PBEsol on r2SCAN geometries run on an extra K atom in amorphous ZrB2, relaxed from the largest voids, mean over sites (remark: not checked against measurements; a learned potential made the glass) finished: solution energy (against bulk K) = 3.98 eV
DD-PBE0 on r2SCAN geometries run on additional titanium atom in an amorphous Si-rich SiN:H matrix with 13 atomic percent hydrogen, q = +4, EF = Eg/2 above the VBM, average of the lowest-energy sites of all cells (remark: not checked against measurements; the glass is a bond-switching model; charge or spin leaves the guest in some cells; an electronic state is unsure; the guest binds to a flaw of the glass in some cells) finished: solution energy (against a free Ti atom) = 1.59 eV
PBEsol on r2SCAN geometries run on cubic PtAl2 (space group No. 225), Cr substituting for Al (Cr_Al) (remark: not checked against measurements) finished: solution energy (against bulk Cr and bulk Al) = 2.05 eV
PBEsol on r2SCAN geometries run on WC (space group P-6m2), interstitial Os (remark: not checked against measurements) finished: solution energy (against bulk Os) = 11.84 eV
r2SCAN+rVV10 on rescaled r2SCAN geometries run on tetragonal WSi2 (space group No. 139), P bound to the Si vacancy, P neighbouring 5 W and 9 Si, vacancy creation included, P from PH3 precursor giving off H2, Si removed to its elemental phase (remark: not checked against measurements; vacancy energies converge slowly with the cell's size in this crystal) finished: solution energy (without zero-point energy) = 0.30 eV, solution energy (with zero-point energy from r2SCAN) = 0.11 eV
PBEsol on r2SCAN geometries run on an extra K atom in amorphous TeO2, charge +1, Fermi level at mid-gap, mean over cells' lowest sites (remark: not checked against measurements; a learned potential made the glass) finished: solution energy (against bulk K) = -2.25 eV, solution energy (against a free K atom) = -3.18 eV
DFT (r2SCAN) run on an extra Ga atom in amorphous Ni60Nb40, relaxed from the largest voids, mean over sites (remark: not checked against measurements; a learned potential made the glass) finished: solution energy (against bulk Ga) = -0.11 eV, solution energy at the easiest hop's saddle (against bulk Ga) = 1.08 eV
optB86b-vdW on r2SCAN geometries run on hexagonal HfB2 (space group No. 191), Mg substituting for Hf (Mg_Hf), Δμi ≤ 0 and vacancy E_f ≥ 0 as the only bounds on the rich limits, no limits from other compounds (remark: not checked against measurements; may not be converged with the cell's size) finished: solution energy (Hf-rich, Mg from bulk Mg) = 2.60 eV, solution energy (B-rich, Mg from bulk Mg) = -0.52 eV